Calculated properties

compound  case  theory  remark  C_Q(¹⁷O) [MHz]
amorphous In-Zn-O with In:Zn = 5:1  O atom (bonded to 3 In and 1 Zn at 2.04 to 2.22 Å), pristine, quenched model 5  r2SCAN with semicore states  such values missed their lab check; a learned potential made the glass; the sign means little, as η is near 1  2.29